{"compound": "monoclinic InGaZnO₄", "space_group": "P2/m", "system": "Ga-on-Zn antisite defect paired with Li incorporated on the Zn sublattice, Ga and Zn ordered in rows, charge +1, spin 1/2, about C1 symmetry, nucleus: Ga with 5 O at 1.87 to 2.12 Å, 1.92 Å from the atom with the most spin", "method": "r2SCAN on HSE06 geometries", "remark": "the sign means little, as η is near 1", "⁶⁹Ga quadrupole coupling constant [MHz]": 10.4}
{"compound": "B at the Σ3(110) twist GB in bcc W", "system": "1.17 at/nm² of solute", "method": "DFT-r2SCAN", "remark": "this method missed its lab check", "E_seg at the most stable site (reference: most stable site in bulk W, negative = bound) [eV]": -1.66}
{"compound": "tetragonal HfSiO₄", "space_group": "I4₁/amd", "system": "Ti incorporated on the Hf sublattice paired with an O monovacancy, charge -1, spin 1/2, about Cs symmetry, nucleus: Ti with 7 O at 2.11 to 2.27 Å, part of the defect and with the most spin", "method": "PBEsol on HSE06 geometries", "remark": "not checked against measurements", "e²qQ/h of ⁴⁷Ti [MHz]": 54.4}
{"compound": "α-quartz SiO₂", "space_group": "P3₂21", "system": "Ge incorporated on the Si sublattice paired with Mg incorporated on the Si sublattice, most favourable atomic arrangement for each defect charge", "method": "DD-r2SCAN", "remark": "the supercell may bias an open shell's anisotropy; not checked against measurements", "dE_f/dε_∥ ((001) biaxial strain, tension positive, charge state -1, EF = E_VBM) [meV/%]": -95, "dE_f/dε for uniaxial stress ∥ [100] (ε > 0 in tension, q = -1, EF = E_VBM, min. over orientations) [meV/%]": -62, "upper limit over orientations of the formation energy vs. tensile strain slope, uniaxial stress along [100], charge -1, Fermi energy at the valence band edge [meV/%]": -1}
{"compound": "amorphous indium gallium oxide with an atomic In:Ga ratio of 3:1", "system": "In atom (bonded to 5 O; 3.91 Å from the defect) at an O vacancy holding two H (charge 0; as two H on metals; the missing O was bonded to 3 In and 1 Ga; nearest metals In at 2.1 Å, Ga at 2.2 Å, In at 2.3 Å, In at 2.4 Å and In at 3.3 Å)", "method": "DFT-r2SCAN", "remark": "not checked against measurements; a learned potential made the glass; with the core hole its sign may differ", "In 1s binding energy shift in the initial-state approximation, relative to the In mean in the pristine film [eV]": -0.40, "In 1s binding energy shift in the initial-state approximation, relative to the same atom without the defect [eV]": -0.01}
{"compound": "gaseous SnH3(NHtBu)", "system": "name: (tert-butylamido)trihydridotin", "method": "binary-encounter-Bethe (BEB) theory on G0W0 levels//ωB97X-D3(BJ)", "remark": "not checked against measurements", "total ionization cross section at an incident electron energy of 10 eV [Å²]": 0.206, "total ionization cross section at an incident electron energy of 12 eV [Å²]": 0.671, "total ionization cross section at an incident electron energy of 15 eV [Å²]": 2.93, "total ionization cross section at an incident electron energy of 20 eV [Å²]": 7.61, "total ionization cross section at an incident electron energy of 30 eV [Å²]": 14.1, "total ionization cross section at an incident electron energy of 50 eV [Å²]": 18.9}
{"compound": "silicon-rich hydrogenated amorphous silicon nitride (SiN:H) with 13% H (modelled as Si52N56H16)", "system": "reaction Si-Si + NH3 → Si-NH2 + H-Si of one molecule with one Si-Si bond, at one 2.37 Å bond picked for a low product, with the attacked Si bonded to 3 N and 1 Si, and the leaving Si to 3 N and 1 Si at angles of 98°, 98° and 117° to the bond", "method": "transition-state theory on r2SCAN+rVV10", "remark": "not checked against measurements; the glass is a bond-switching model; other bonds change too; may be several orders of magnitude too high; includes the molecule's move from another atom, where it may react more easily; no tunnelling or back reaction", "log10 of the first-order rate constant in s⁻¹ at 25 °C for a molecule adjacent to the bond": -15.5}
{"compound": "the reaction SiBr3I* → SiBr2I* + Br* on Mo/Si-terminated tetragonal MoSi2(110)", "method": "optB88-vdW//rev-vdW-DF2", "remark": "not checked against measurements", "reaction energy with each species adsorbed separately [eV]": -0.66}
{"compound": "uncovered (111) face of palladium", "system": "Si atom (in SiH; bonded to H, and to 3 Pd of the surface; one of 2 alike) of reacted Si2H6 (split into 2 × SiH (on Pd) and 4 × H (on Pd)), adsorption density 0.95 nm⁻²", "method": "PBEsol ΔSCF on r2SCAN+rVV10 geometries", "remark": "its lab check passed, but had no case like this; other products may be lower", "BE(Si 2p3/2) relative to the Fermi edge with single-line experimental calibration [eV]": 99.68}
{"compound": "rutile TiO₂", "system": "Hg incorporated on the Ti sublattice, N↑ − N↓ equivalent to 1 μB at q = +1 and 0 μB at q = 0", "method": "DFT-r2SCAN", "remark": "one charge is never the lowest (negative U); depends on the cell's size; the host also self-traps holes; such energies were too low in their lab check", "vertical valence-band-to-defect transition energy, initial charge +1 [eV]": 1.14}
{"compound": "Si–Si bond scission by HF₂⁻ in water for the silicon model cluster Si(OH)₃–Si(SiH₃)₃", "system": "plus 3 explicit H2O, etchant conc. 1 M, proceeding associatively", "method": "LC-ωPBE-D3(BJ)/SMD//B3LYP-D4", "remark": "this method missed its lab check", "Gibbs free energy barrier at 25 °C (largest rise from the reactants or any preceding minimum) [kJ mol⁻¹]": 59.0, "log10(k_Eyring/s⁻¹) per bond at 25 °C with 1 mol/L etchant": 2.5}
{"compound": "a shorted capacitor of polar (Pca21) Hf0.5Zr0.5O2 (111) between Ru(0001) electrodes", "system": "6 cation planes thick, ordered alloy, hcp Ru strained to fit the film, abrupt single-domain model, polarization counted from cubic fluorite, with V in place of all the outermost cations and 1/2 O added for each outermost cation at its top interface, polarized toward the top interface", "method": "PBEsol on r2SCAN+rVV10 geometries", "remark": "the same calculation in HSE06 missed its lab check; sensitive to spin; the film became distorted at an interface", "electron SBH at the interface on the tail side of the polarization vector [eV]": 1.63, "EC − EF at the interface that the polarisation points towards [eV]": 2.33, "Φp (P pointing away from the interface) [eV]": 2.38, "hole Schottky barrier height with polarization pointing toward the interface [eV]": 1.68}
{"compound": "F/Si(100)-(2×1) (1 ML, one F per dimer atom)", "system": "reacted Ti(NMe2)4 (split into C6H18FN3Ti (with F from the slab, with no bond to the surface) and C2H6N (on Si)), adsorption density 0.85 nm⁻²", "method": "r2SCAN on r2SCAN+rVV10 geometries", "remark": "other products may be lower", "ΔE_vac relative to the adsorbate-free surface [eV]": -1.49}
{"compound": "4H-SiC", "space_group": "P63mc", "system": "Re on Si's site, 4H polytype, charge +2, spin 1/2, on the quasi-cubic site of Si, about C1 symmetry, nucleus: C with 3 Si at 1.92 to 1.96 Å and 1 Re at 1.95 Å, 1.95 Å from the atom with the most spin", "method": "DD-PBE0 on HSE06 geometries", "isotropic ¹³C hyperfine coupling constant [MHz]": -14.2, "axial component b of the carbon-13 hyperfine tensor (A∥ = a + 2b) [MHz]": 3.54, "atomic spin population (Voronoi partitioning) [electrons]": 0.029}
{"compound": "β-Si₃N₄(0001) covered with NH₂ (6.0 nm⁻²) and NH (6.0 nm⁻²)", "system": "band of the N-H stretch of hydrogen-bonded NH bonded to two Si (the higher in wavenumber of 2 such; one mode per cell) at the reacting site after the step N-H* + SiCl4 → N-SiCl3* + HCl, cell area 1.5 nm²", "method": "r2SCAN+rVV10", "remark": "such values missed their lab check in r2SCAN+rVV10; the product may have lower forms", "harmonic vibrational wavenumber ν̃ [1/cm]": 3288, "harmonic wavenumber after deuteration (H → D) [1/cm]": 2402}
{"compound": "baddeleyite-type HfO₂", "system": "Ca incorporated on the Hf sublattice paired with a Cu interstitial defect, charge +2, spin 1/2, about C1 symmetry, nucleus: Ca with 7 O at 2.18 to 2.39 Å and 1 Cu at 2.56 Å, part of the defect, 2.37 Å from the atom with the most spin", "method": "r2SCAN on HSE06 geometries", "eQV_zz/h for ⁴³Ca [MHz]": -2.44, "atomic spin population (Voronoi partitioning) [electrons]": 0.006}